Computed values

C on O's site near the interface of amorphous Al2O3 on β-Ga2O3(-201), 0.8 Å into the β-Ga2O3 from interface 1; TASK (remark: one site in one model; a metastable level in HSE06; the same calculation in HSE06 missed its lab check); transition level above valence band of β-Ga2O3 (+1/0) 1.19 eV
interstitial H near the β-Ga2O3(010)/a-SiO2 interface, 1.6 Å deep in the amorphous SiO2 measured from interface #2, number of bonds: 1 to O for charge +1 e, 1 to Ga for charge -1 e; TASK (remark: one site in one model; a metastable level in HSE06; the H stays a proton, with its electrons on the stack's own atoms; the same calculation in HSE06 missed its lab check); transition level above valence band of β-Ga2O3 (+1/0) 3.61 eV